Calculated properties

MS0 predicts that Ag2SiS3 (space group Cc) (-2% uniaxial strain along [010]) has a mean atomic volume of 21.2 Å³/atom.